Crystal & Case & Theory & Remark & Quadrupole coupling C_Q of ¹¹⁵In [MHz] \\
\hline
amorphous InGaZnO4 (cooled at 3 K/ps) & In atom (bonded to 6 O; 3.86 Å from the defect) at interstitial H (charge -1; as a hydroxyl; nearest metals Ga at 2.4 Å, In at 2.5 Å, Zn at 2.6 Å, In at 2.6 Å and Ga at 3.5 Å) & HSE06 on r2SCAN geometries & such values missed their lab check, which had only other elements; a learned potential made the glass; metals trap two of the electrons, and in HSE06 such forms are almost never as stable as charge +1; includes a lasting rearrangement of the glass & 342 \\